DFT results

Within r2SCAN+rVV10, SiH2(NHtBu)2 adsorbed on bare Mo(110) (coverage 0.65 per nm², intact) (remark: at best metastable, as a reacted form is lower in r2SCAN+rVV10) is found to have a slab deformation energy of 0.32 eV, an adsorbate deformation energy of 2.19 eV, an interaction term of the adsorption energy, with adsorbate and surface in their deformed geometries of -6.28 eV and an adsorption energy contribution from nonlocal vdW correlation of -1.01 eV.